First-principles data

Task: estimate the r2SCAN+rVV10 result for one H2O molecule in borosilicate glass with four B to 15 Si (modelled as Si30B8O72) (at one cell's bottleneck, in a ring of 6 Si, 4 B and 10 O atoms, centred 1.55 Å from the nearest atom of the undisturbed glass, closest contact H to O 1.86 Å, at the transition state) (remark: the glass is a bond-switching model; a lower path may be missing).
Answer: ω$_{harm}$ of the guest (7th highest mode, fixed host) 250 1/cm and ω$_{harm}$ of the guest (8th highest mode, fixed host) 130 1/cm

Q: What does r2SCAN+rVV10 give for one HF molecule in amorphous GeSe$_{2}$ network (at one cell's bottleneck, in a ring of 13 Ge and 13 Se atoms, centred 2.9 Å from the nearest atom of the undisturbed glass, closest contact H to Se 2.40 Å, at the transition state) (remark: a learned potential made the glass)?
A: The harmonic wavenumber ν̃ of the highest-frequency guest mode in a rigid glass matrix is 3750 1/cm, the 2nd highest harmonic normal-mode frequency of the gas species with the glass network fixed is 420 1/cm, the 3rd highest harmonic frequency from the guest-only partial Hessian is 170 1/cm, the ω$_{harm}$ of the guest (4th highest mode, fixed host) is 100 1/cm and the ω$_{harm}$ of the guest (5th highest mode, fixed host) is 60 1/cm.